Simulation summary

According to r2SCAN with HSE06's shift, amorphous B55N45 at 2.973 g/cm³ (remark: a learned potential made the glass; this method failed a lab check: refractive index) has a refractive index (633 nm) of 2.380.